DFT results

formula & symmetry & theory & shear modulus μ [GPa] & E-modulus [GPa] \\
\hline
Hf3NiO & Cmcm & r²SCAN & 87 & 226 \\
Y2BiSbTe2 & P4/nmm & r2SCAN+rVV10 & 37 & 93 \\
Na3SbTe3 & P2_13 & r2SCAN+rVV10 & 10 & 25 \\
V(OH)F & R3m & r2SCAN+rVV10 & 14 & 39 \\
TiNbO3N & P2_1/c & r²SCAN & 103 & 262 \\
Sc2Be3Zn & P6_3/mmc & r²SCAN & 73 & 173 \\
Be8GeSi2As2Se7 & P-4m2 & r²SCAN & 58 & 140 \\
D022 TaPd3 & I4/mmm & r²SCAN & 93 & 245 \\
MgZr2N3 & P-3m1 & r²SCAN & 145 & 354 \\
LiMg4Pd4GeSb3 & Pmm2 & r2SCAN+rVV10 & 38 & 100 \\
Ra6BaIr2Te2 & P-3m1 & r2SCAN+rVV10 & 7 & 19 \\
Y5AsTe4 & I4/mmm & r2SCAN+rVV10 & 36 & 93 \\
WMoTc2 & Fm-3m & r²SCAN & 115 & 306 \\
Sr3PdH4O & P4/mmm & r2SCAN+rVV10 & 29 & 75 \\
Cs2NaPt3IrTe6 & R-3m & r2SCAN+rVV10 & 18 & 47 \\
Sc3Os3BeGe2 & P-62m & r²SCAN & 99 & 249 \\
HfTa3N4 & P-6m2 & r²SCAN & 223 & 544 \\
ZnAl & I4_1md & r²SCAN & 22 & 61 \\
Zn3NiTi2O9 & P3c1 & r²SCAN & 92 & 240 \\
InMo(BO3)2 & R-3 & r2SCAN+U & 80 & 210 \\
CaNd3Te4 & I4/mmm & r²SCAN & 27 & 70 \\
V3SiC & Cmcm & r²SCAN & 125 & 318 \\
ScAlCTe & Pna21 & r²SCAN & 32 & 84 \\
Zr3Zn & Pm-3m & r2SCAN+rVV10 & 51 & 130 \\
Be15Cr2O18 & P-31m & r2SCAN+U & 149 & 363 \\
CuFeTeSe & Pmm2 & r²SCAN & 19 & 51 \\
Hg2CdZnSe4 & P-42m & r²SCAN & 17 & 46 \\
Ag3VO4 & C2/c & r2SCAN+U & 13 & 37 \\
In2C3Te3 & P-3m1 & r2SCAN+rVV10 & 20 & 53 \\
K2LiAsO4 & Pbca & r²SCAN & 11 & 30 \\
ReMnB4 & Pmmn & r²SCAN & 249 & 570 \\
vanadium dioxide fluoride & P6_3/m & r²SCAN & 18 & 43 \\